When Sb2O3 (Fd-3m) is measured, the density is 5.583 g/cm³ (senarmontite, X-ray density). When Sb2O3 (orthorhombic, Pccn) is measured, the optical gap is 3.3 eV.
Q: What does HSE06+D3 give for α-Sb2O3?
A: The theoretical Eg^dir is 4.28 eV, the density ρ is 5.86 g/cm³ and the signed distance to the hull of all other phases (positive above) is -18 meV per atom.

In the lab, Mg3N2 (Ia-3) shows a band gap of 2.8 eV (anti-bixbyite).
Q: What does DFT-r2SCAN give for Mg3N2 (Ia-3)?
A: The theoretical Eg^dir is 2.22 eV.

Q: What does DFT-HSE06 give for Al2SiTe (Pna21)?
A: The theoretical Eg^dir is 1.63 eV.

Q: What does DFT-HSE06 give for PrNHCl (P63mc) (remark: 4f levels left out)?
A: The theoretical Eg^dir is 4.98 eV.